First-principles data

Q: What does r²SCAN+rVV10 give for the reaction AlCH3(g) + H* → AlH(CH3)* (insertion in a surface bond) at a surface Si atom on hydrogen-terminated 4H-SiC(0001) surface (0.98 nm² supercell)?
A: The TS distance between the Al and Si atoms that become bonded is 2.68 Å, the TS distance between the Al and H atoms that become bonded is 1.89 Å, the d(Si–H) at the TS (bond cleaved) is 1.60 Å and the lower bound on ν_imag at the transition state is 94 cm^-1.

Q: What does RPBE-D3//r²SCAN+rVV10 give for MeOH adsorbed on a free monolayer of WSe2 (molecular adsorbate, areal density 0.66 nm⁻²) (remark: not checked against measurements)?
A: The energy of adsorption, negative when adsorption is favorable is -0.23 eV.